DFT results

- Ge1 O8 Pb2 Si1 (space group Cmm2), +1.5% equibiaxial strain in (010): PET-MAD-S 1.6 (machine-learned potential) V/N 11.4 Å^3/atom
- InGaN2 (space group P3m1), +1.5% biaxial strain in the (10-10) plane: DFT (PBE) V/N 14.2 Å^3/atom
- Hg6 S3 Se1 Te2 (space group P3m1): HSEsol calculated band-gap energy 0.00 eV
- Nb1 S4 W1, two-dimensional structure, +1.6% in-plane biaxial strain: r2SCAN meta-GGA WF 6.12 eV
- In1 Se1, two-dimensional structure, +1% in-plane biaxial strain: AM05 lowest Γ-point phonon frequency excluding acoustic modes (imaginary reported as negative) 36.80 1/cm
- Si (space group Pm-3m), started as R-3m: optB88-vdW electronic density of states near the Fermi level (within about 0.4 eV) 0.467 states/eV per atom, energy relative to the Pm-3m phase 3.45 meV/atom
- Co3 Mn3 Sn2 (space group Amm2), -3% biaxial strain in (001), no Poisson relaxation: r2SCAN meta-GGA magnetic moment 1.95 μ_B/atom
- zircon-type LuPO<sub>4</sub>, P = 10 GPa: DFT (PBEsol) lattice parameter along the a axis 6.647 Å, cell parameter along the c axis 5.883 Å, density ρ 6.898 g/cm3, mean nearest-neighbour distance 1.643 Å, shortest bond length from O to its first coordination sphere 1.534 Å, longest O–X distance (X = first-shell neighbor) 1.534 Å; vs expt.: LuPO4 (I41/amd) at ambient pressure: density 6.53 g/cm³; LuPO4 (zircon, I41/amd) at ambient pressure: a = 6.792, c = 5.955 Å